Computed values

crystal, space group, system, method, energy of cleavage [J/m²]
rhombohedral chromium(III) chloride, -, "freestanding sheet, 1 layer thick", rev-vdW-DF2, 0.22
Cl1 Er1 H1, R-3m, "freestanding sheet, 1 layer thick", r²SCAN+D3(BJ), 0.24
Hf1 S8 Zr3, P2/m, "freestanding sheet, 1 layer thick", r²SCAN+D3(BJ), 0.34
Hf1 S3 Se1 Zr1, C2/m, "freestanding sheet, 5-layer", MACE-MPA-0+D3(BJ) (machine-learned potential), 0.45
Br6 Mg2 V1, C2/m, "freestanding sheet, 2-layer", r²SCAN+D3(BJ), 0.22
In2HfSe3, P21/m, "sheet, 1 layer", rVV10, 0.52
H3OBr, R3m, "sheet, 1 layer", HSE06+D3, 0.14
Sn1 Te4 Zr1, P2/m, "freestanding sheet, 1 layer thick", r²SCAN+D3(BJ), 0.31